Simulation summary

a substrate-free ZrO2 film with a thickness of 5 cation layers, cut parallel to the (111) plane of the polar Pca21 crystal (polar axis: c, biaxial strain: +3%, adsorbates: none) was studied in r2SCAN+rVV10 (remark: not checked against measurements), where its energy of the equally strained crystal that it was cut from relative to the bulk monoclinic (P21/c) phase without strain equals 94.4 meV per cation and its vacuum level at the polarization's positive face minus that at its negative face equals -0.38 eV.
a free-standing (101) film of 5 cation layers cut from tetragonal (P42/nmc) Hf0.5Zr0.5O2 (indexed on a 3.6 × 3.6 × 5.2 Å cell, Hf and Zr in alternate planes, at +1.5% biaxial strain, bare) was studied in PBEsol on r2SCAN+rVV10 geometries (remark: not checked against measurements), where its energy of the equally strained crystal that it was cut from relative to the bulk monoclinic (P21/c) phase without strain equals 118.3 meV per cation.
a free-standing (111) film of 5 cation layers cut from cubic P-43m HfO2 (at +1.5% biaxial strain, bare, held to its symmetry) was studied in LDA on r2SCAN+rVV10 geometries (remark: not checked against measurements), where its energy of the equally strained crystal that it was cut from relative to the bulk monoclinic (P21/c) phase without strain equals 153.8 meV per cation.